Computed values

compound	space group	case	functional	result
Bi2Hf6Mn	P-62m	-	DFT (r2SCAN)	gain of a spin spiral over the lowest collinear order 0.0 meV per magnetic atom; twist of the spin spiral 0 ° per nm; angle from collinear of the spiral's nearest spins that turn 0.00 °
F6PtSTi	C222_1	-	r2SCAN+U+rVV10	energy of formation -2.55 eV per atom
Mn7Nb3W3	R3m	(10-17) facet	DFT (r2SCAN)	surface energy 2.83 J/m²
Ag3Br6Lu	R-3m	-	r2SCAN+rVV10	net moment 0.00 μB per atom
F7RuZn	Cmmm	-	r2SCAN+rVV10	volume 12.3 Å³ per atom
AlCr2	P-3m1	(01-11) facet	r2SCAN+rVV10	surface energy 2.27 J/m²
AuBiO6Sc2	C2/m	-	r2SCAN+rVV10	calculated band gap 1.41 eV
Br5Ga3	Cc	-	r2SCAN+rVV10	volume 32.0 Å³ per atom
RhRu2O6	C2/m	-	DFT (r2SCAN)	net moment 0.00 μB per atom
ScTe12Ti9	C2/m	-	DFT-PBEsol	shear modulus 40 GPa; Young's modulus 100 GPa
Ga2O9Si3Sr2	R3	-	DFT (r2SCAN)	volume 15.6 Å³ per atom
B8CrFe	P2_1/c	no spin	DFT (r2SCAN)	calculated band gap 0.00 eV